Th2NAsO (space group #8) by HSE06 -> D_calc 9.568 g/cc, mean NN distance 2.490 Å, cell parameter a 13.96 Å, unit cell dimension b 8.083 Å, unit-cell parameter c 9.886 Å, conventional unit-cell parameter β 134.9 degrees
Au8In (space group #139) by r2SCAN -> D_calc 17.39 g/cc, mean NN distance 2.932 Å, cell parameter a 8.801 Å, unit-cell parameter c 4.170 Å, average Au-site bond length (12 nearest neighbors) 2.938 Å